DFT results

Au₂In₂Bi (Cmc2₁, No. 36) / GGA-PBEsol / energy of formation -0.14 eV per atom